ordered In0.25Ga0.75P0.5Sb0.5 (space group R3m), neutral Ga-on-P antisite defect (site 2 of 2), 32-atom cell, from the pure elements; DFT-PBEsol; energy of formation: 1.37 eV
Hf2Ru6C (space group Fm-3m), neutral Ru monovacancy, 36-atom cell, from the pure elements; TM (remark: doubtful: it includes the strain energy of another functional's geometry); energy of formation: 2.46 eV